Simulation summary

indium(III) phosphide (InP) (P6_3/mmc, #194)
functional: r²SCAN
DOS near EF (about ±0.2 eV): 0.303 states/eV per atom
Fermi velocity averaged over the Fermi surface: 6.380 10⁵ m/s
relative energy vs. the sphalerite-type polymorph: 338.8 meV/atom